{"formula": "anatase TiO2", "sg": "I41/amd", "case": "Al on Ti's site next to interstitial H, charge 0", "xc": "r2SCAN", "remark": "such values missed their lab check, which had only other elements", "initial-state Ti 2p binding-energy shift from the perfect crystal (one atom 2.7 Å from the defect's centre) [eV]": 0.03, "initial-state Ti 2p binding-energy shift from the perfect crystal (one atom 3.1 Å from the defect's centre) [eV]": -0.09, "initial-state Ti 2p binding-energy shift from the perfect crystal (one atom 3.6 Å from the defect's centre) [eV]": 0.00}